Formula; Method; Remark; ΔE_form [eV]
defect cluster of two Y impurities and one adjacent vacancy (CN = 4 vacant site) in HfO₂ with Δμ(O) = −4.15 eV; HSE; Fermi level 2 eV below the conduction edge; 3.28